DFT results

We ran r²SCAN+rVV10 on a surface Ge atom (bonded to 2 Si and Ge; level with the surface's top heavy atom; one of 2 alike) of p(2×2) asymmetric-dimer phase of clean Si0.5Ge0.5(100) (remark: one random arrangement of the alloy) and found that its smallest bond length d(Ge–Si) is 2.45 Å, its largest bond length d(Ge–Si) is 2.50 Å and its r(Ge-Ge) is 2.52 Å.